Calculated properties

CoF3 [#65]; UppASD on a fit to orders in HSE06; Néel temperature T_N adopted in atomistic spin dynamics (ASD): 756 K; maximum magnon frequency ν_max (T = 300 K): 19.9 THz; linewidth of the highest-frequency magnons at room temperature: 1.3 THz
SrMn2As2 [#62]; UppASD on a fit to orders in HSE06; Néel temperature T_N adopted in atomistic spin dynamics (ASD): 337 K; maximum magnon frequency ν_max (T = 300 K): 16.5 THz; linewidth of the highest-frequency magnons at room temperature: 3.4 THz